Al<sub>3</sub>Si (1 1 1) surface (No. 221)
functional: r2SCAN meta-GGA
surface formation energy: 0.71 J m⁻²